Simulation summary

reaction CCHCHCHCHC* + O* → CCHCHCCHC* + OH* on the Ru(0001) surface by rev-vdW-DF2 → C-H distance in the transition state (breaking bond) 1.36 Å, H-O distance in the transition state (forming bond) 1.30 Å, magnitude of the transition state's imaginary frequency (rigid slab) 1443 cm-1, net Bader charge on the adsorbate in the transition state -1.74 e, zero-point correction to the forward barrier -0.21 eV